cadmium zinc sulfide Cd2ZnS3 [No. 5], (100)-oriented surface, film 18.0 angstroms in thickness / DFT (PBEsol) / surface energy: 0.46 J/m²
gallium arsenide GaAs, (110)-oriented surface, film 22.4 angstroms in thickness / DFT (PBEsol) (remark: doubtful: it includes the strain energy of another functional's geometry) / surface energy: 0.69 J/m² [observed: surface energy = 0.86 J/m² (zinc-blende, (110) face)]
Ti2W3 intermetallic [No. 12], (100)-oriented surface, film 6.4 angstroms in thickness / DFT (PBEsol) / surface energy: 3.58 J/m²
Ru2Al3 [I4/mmm], (001) surface, 14.2 Å film / DFT-LDA (remark: doubtful: it includes the strain energy of another functional's geometry) / surface energy: 1.48 J/m²
L12 Ni3Fe [Pm-3m], (111) surface, 6.1 Å film / BLYP (remark: doubtful: it includes the strain energy of another functional's geometry) / surface energy: 1.71 J/m²
BeGeAs2 [R3m], (11-20) surface, 3.8 Å film / DFT (PBEsol) / surface energy: 0.68 J/m²
orthorhombic PtSi, (010)-oriented surface, film 7.2 angstroms in thickness / DFT (PBE) (remark: doubtful: it includes the strain energy of another functional's geometry) / surface energy: 1.45 J/m²
reidite (ZrSiO4) [I41/a], (001) surface, 8.0 Å film / rigid-ion Morse (force field) / surface energy: 1.72 J/m²
Al2Cu intermetallic [No. 12], (001)-oriented surface, film 4.5 angstroms in thickness / r2SCAN+rVV10 (remark: doubtful: it includes the strain energy of another functional's geometry) / surface energy: 1.05 J/m²
delafossite CuInO2 [R-3m], (10-10) surface, 3.9 Å film / DFT (PBEsol) (remark: doubtful: it includes the strain energy of another functional's geometry) / surface energy: 1.31 J/m²
gallium aluminum arsenide Ga4AlAs5 [No. 8], (11-20)-oriented surface, film 8.1 angstroms in thickness / r2SCAN meta-GGA / surface energy: 0.74 J/m²
tetragonal WSi2, (110)-oriented surface, film 6.8 angstroms in thickness / r2SCAN+SOC (remark: doubtful: it includes the strain energy of another functional's geometry) / surface energy: 2.38 J/m²
Ni2In3 [P-3m1], (0001) surface, 10.6 Å film / WC (remark: doubtful: it includes the strain energy of another functional's geometry) / surface energy: 1.19 J/m²
gallium germanide Ga3Ge2 [No. 166], (10-11)-oriented surface, film 7.9 angstroms in thickness / DFT (PBE) / surface energy: 0.34 J/m²
copper thallium sulfide Cu2TlS2 [No. 139], (101)-oriented surface, film 7.1 angstroms in thickness / PET-OMat-S (machine-learned potential) / surface energy: 0.32 J/m²
cadmium tin telluride CdSnTe2 [No. 166], (11-20)-oriented surface, film 8.9 angstroms in thickness / WC (remark: doubtful: it includes the strain energy of another functional's geometry) / surface energy: 0.32 J/m²